First-principles data

According to ωB97M-V//ωB97X-D3(BJ), dissociative electron capture by gaseous GeFI to give GeF⁻ and atomic iodine (remark: not checked against measurements) has a thermochemical threshold energy at 0 K of 1.86 eV. According to r²SCAN-D4//ωB97X-D3(BJ), the gas-phase dissociative electron attachment e⁻ + ZrF2(OH)2 → ZrF(OH)2⁻ + F (remark: not checked against measurements) has a thermochemical threshold energy at 0 K of 6.31 eV. According to B2GP-PLYP-D3(BJ)//ωB97X-D3(BJ), dissociative electron capture by gaseous TiOI to give TiO⁻ and atomic iodine (remark: not checked against measurements) has a thermochemical threshold energy at 0 K of 2.23 eV. At the B2GP-PLYP-D3(BJ)//ωB97X-D3(BJ) level, the gas-phase dissociative ionization e⁻ + Ir(EtCp)(cod) → Ir(cod)⁺ + EtCp + 2 e⁻ (cod: 1,5-cyclooctadiene) (remark: not checked against measurements) shows a thermochemical threshold energy at 0 K of 11.08 eV. According to ωB97M-V//ωB97X-D3(BJ), the gas-phase dissociative electron attachment e⁻ + SiMeF3 → SiMeF2 + F⁻ (remark: not checked against measurements) has a thermochemical threshold energy at 0 K of 3.74 eV. According to PBE0-D3(BJ)//ωB97X-D3(BJ), the gas-phase dissociative electron attachment e⁻ + SiMe2F(NHSiMe3) → SiMe2F + NHSiMe3⁻ (remark: not checked against measurements) has a thermochemical threshold energy at 0 K of 3.31 eV. At the CCSD(T)//ωB97X-D3(BJ) level, the gas-phase dissociative electron attachment e⁻ + AlMe(Me-amd) → Al(Me-amd)⁻ + CH3 (Me-amd: N,N'-dimethylacetamidinato) (remark: not checked against measurements) shows a thermochemical threshold energy at 0 K of 2.31 eV. According to CCSD(T)//ωB97X-D3(BJ), the gas-phase ion-pair formation e⁻ + Mg(NH2)(NEtMe) → Mg(NH2)⁻ + NEtMe⁺ (rearranged) + e⁻ (remark: not checked against measurements) has a thermochemical threshold energy at 0 K of 7.19 eV. According to PBE0-D3(BJ)//ωB97X-D3(BJ), the gas-phase dissociative ionization e⁻ + SiBr(OMe) → SiBr + OCH3⁺ (rearranged) + 2 e⁻ (remark: not checked against measurements) has a thermochemical threshold energy at 0 K of 11.88 eV. According to r²SCAN-D4//ωB97X-D3(BJ), the gas-phase dissociative ionization e⁻ + MoMeCl2 → MoCl2 + CH3⁺ + 2 e⁻ (remark: not checked against measurements) has a thermochemical threshold energy at 0 K of 12.54 eV. At the r²SCAN-D4//ωB97X-D3(BJ) level, the dissociative (e,2e) reaction of gas-phase SiCl(OH)<sub>3</sub> leading to neutral Si(OH)<sub>3</sub> and the Cl⁺ ion (remark: not checked against measurements) shows a thermochemical threshold energy at 0 K of 17.98 eV. At the ωB97M-V//ωB97X-D3(BJ) level, the gas-phase dissociative ionization e⁻ + CH2ClI → CH2I + Cl⁺ + 2 e⁻ shows a thermochemical threshold energy at 0 K of 16.38 eV.